First-principles data

LiInZrBr6 (P-31c) was studied in r2SCAN+rVV10, where its position of the highest-frequency peak in the bromine NQR spectrum equals 52.8 MHz.